Calculated properties

formula & space group & system & theory & result \\
\hline
triclinic AgPtF$_6$ (silver platinum fluoride) & P$\bar{1}$ & calculated at 300 K & r²SCAN & median group velocity v$_g$ of the heat carriers in the direction of maximum thermal conductivity 1.6 km/s; median relaxation time of heat-carrying phonons along the highest-κ direction 3.4 ps \\
hexagonal AuInS$_2$ (gold indium sulfide) & P6$_3$/mmc & calculated at 300 K & r²SCAN & median group velocity v$_g$ of the heat carriers in the direction of maximum thermal conductivity 2.2 km/s; median relaxation time of heat-carrying phonons along the highest-κ direction 31 ps \\
hexagonal VMo$_3$Se$_8$ (vanadium molybdenum selenide) & P$\bar{6}$m2 & calculated at 600 K & r²SCAN+rVV10 & median velocity of phonons carrying heat along the worst-conducting direction 1.6 km/s; median lifetime of phonons carrying heat along the worst-conducting direction 41 ps \\
monoclinic Ti$_2$O(PO$_4$)$_2$ & C2/m & calculated at 300 K & r²SCAN & median group velocity v$_g$ of the heat carriers in the direction of maximum thermal conductivity 3.1 km/s; median relaxation time of heat-carrying phonons along the highest-κ direction 2.8 ps \\
BiAl2S4 & P4/nnc & calculated at 300 K & r²SCAN & median group velocity v$_g$ of the heat carriers in the direction of maximum thermal conductivity 2.4 km/s; median relaxation time of heat-carrying phonons along the highest-κ direction 10 ps \\
orthorhombic SrHo$_2$S$_4$ (strontium holmium sulfide) & Pnma & calculated at 300 K & r²SCAN & median velocity of phonons carrying heat along the worst-conducting direction 1.6 km/s; median lifetime of phonons carrying heat along the worst-conducting direction 17 ps \\
monoclinic Se$_2$S & P2$_1$ & calculated at 300 K & r²SCAN+rVV10 & median group velocity v$_g$ of the heat carriers in the direction of maximum thermal conductivity 1.6 km/s; median relaxation time of heat-carrying phonons along the highest-κ direction 5.2 ps \\
tetragonal NaMnAs (sodium manganese arsenide) & P4/nmm & calculated at 600 K & r²SCAN & median velocity of phonons carrying heat along the worst-conducting direction 1.5 km/s; median lifetime of phonons carrying heat along the worst-conducting direction 5.7 ps \\